DFT results

Au₂Pd₅O₈ (C2/m), (100) slab by r²SCAN (remark: may be polar) => surface energy 1.05 J/m²
alpha-Ga₂O₃ (R-3c), carriers: electrons by full matrix elements in PBEsol, on HSE06's bands => electron mobility from full matrix elements 420 cm²/(V s)